Simulation summary

AlB2-type ZrB2 [P6/mmm, No. 191], (11-20) surface plane, film 4.7 angstroms in thickness by DFT (LDA) -> vacuum work function 4.3 eV [experimental value: ZrB2 (P6/mmm): work function 3.74 eV (298 K)]